| compound | space group | case | theory | remark | result |
|---|---|---|---|---|---|
| NbTi2Ru3 | P4/mmm | on the lattice of ZrTi2Ru3 | DFT-HSE06 | - | density of electronic states g(E) within roughly 0.2 eV on either side of the Fermi level 0.250 states/eV per atom |
| tetragonal Co5Al4Sn | P4/mmm | - | DFT-r2SCAN | without LO-TO splitting | ω_max(Γ) 426 cm⁻¹ |
| triclinic CdNSe2S | P-1 | - | r2SCAN+D3(BJ) | - | mean nearest-neighbour (NN) separation for sulfur 1.675 Å |
| cubic Be3ZnSe4 | P-43m | P = 12 GPa | DFT (LDA) | - | mean atomic volume 15.7 Å³ per atom |
| tetragonal ScPt2Cd | I-4m2 | keeping the ScPt2In lattice | DFT-PBEsol | - | calculated Eg 0.00 eV |
| tetragonal RhIn2 | I4/mcm | - | DFT-r2SCAN | doubtful | elastic stiffness coefficient c33 226.1 GPa; elastic stiffness coefficient c44 42.42 GPa; highest Gamma-point phonon wavenumber of the calculated cell 232.2 cm⁻¹; VRH Poisson's ratio 0.305; polycrystalline P-wave velocity 4.446 km/s; transverse acoustic velocity vT in polycrystalline form 2.354 km/s |
| NbW2TiC4 | Cmm2 | - | HSE12s+SOC | - | density of electronic states g(E) within roughly 0.2 eV on either side of the Fermi level 0.431 states/eV per atom |
| L21 MnCu2Sb | - | - | DFT-PBEsol | without LO-TO splitting | ω_max(Γ) 164 cm⁻¹ |
| tetragonal Sc2ZrPd3 | P4/mmm | - | DFT-r2SCAN | - | density of electronic states g(E) within roughly 0.2 eV on either side of the Fermi level 0.835 states/eV per atom; direction-averaged Drude plasma frequency 5.668 eV; bare in-plane plasma frequency ωp,ab 6.044 eV; c-axis unscreened plasma energy 4.831 eV; bulk resistivity × MFP, directional mean 8.184 10⁻¹⁶ Ω m²; basal-plane ρλ 7.340 10⁻¹⁶ Ω m² |
| monoclinic Au2GeO3 | Cc | - | DFT-r2SCAN | doubtful | harmonic average of the effective mass of holes over crystal directions 2.362 m_e |
| tetragonal sodium lithium sulfate (NaLiSO4) | I-4 | keeping the NaLiSeO4 lattice | DFT-HSE06 | without LO-TO splitting | ω_max(Γ) 1121 cm⁻¹ |
| MgCdPd3Si | R3m | +1.6% uniaxial strain along [1-100] | DFT-PBEsol | - | lowest q = 0 optical phonon frequency ν_opt (minus sign if imaginary) -43.06 cm⁻¹ |